Simulation summary

cubic LaB6 (111) on a trigonal GaAsO4 (0001) substrate was studied in r2SCAN+rVV10, where its shortest distance across equals 1.54 Å and its interface dipole equals -1.10 eV.
Within r2SCAN+rVV10, fcc Au (100) on a monoclinic Al2O3 (100) substrate is found to have a shortest distance across of 2.83 Å and an interface dipole of 0.953 eV.
hexagonal Ru (0001) on a tetragonal CdAs2 (110) substrate, coincidence cell 2 was studied in r2SCAN+rVV10, where its shortest distance across equals 2.39 Å and its interface dipole equals 1.09 eV.
tetragonal NbPd3 (112) on an orthorhombic LaFeO3 (110) substrate was studied in r2SCAN+rVV10, where its shortest distance across equals 1.88 Å and its interface dipole equals 1.13 eV.
MAX-phase Ti2AlN (10-10) on a cubic KCl (100) substrate was studied in r2SCAN+rVV10, where its shortest distance across equals 2.71 Å and its interface dipole equals 2.34 eV.
I4/mcm Hf2Ge(112) on Pnma LaGaO3(110) was studied in r2SCAN+rVV10, where its shortest distance across equals 1.96 Å and its interface dipole equals 0.542 eV.
monoclinic Co2Al9 (101) on a cuprite Cu2O (111) substrate was studied in r2SCAN+rVV10, where its shortest distance across equals 1.78 Å and its interface dipole equals -0.471 eV.
Within r2SCAN+rVV10, orthorhombic YSi (010) on a tetragonal Ag4SiO4 (101) substrate is found to have a shortest distance across of 2.11 Å and an interface dipole of -2.33 eV.
orthorhombic Ag3Sn (100) on a rhombohedral CaSnF6 (01-12) substrate was studied in r2SCAN+rVV10, where its shortest distance across equals 2.70 Å and its interface dipole equals -0.185 eV.
fcc Ag (100) on an orthorhombic CuSbS2 (001) substrate was studied in r2SCAN+rVV10, where its shortest distance across equals 2.60 Å and its interface dipole equals 0.0270 eV.
Within r2SCAN+rVV10, P63/mmc Re(0001) on P-3m1 BaMg2Sb2(0001) is found to have a shortest distance across of 2.79 Å and an interface dipole of 1.93 eV.
P-3m1 PtTe2(0001) on Ia-3 Y2O3(110) was studied in r2SCAN+rVV10, where its shortest distance across equals 2.95 Å and its interface dipole equals 0.655 eV.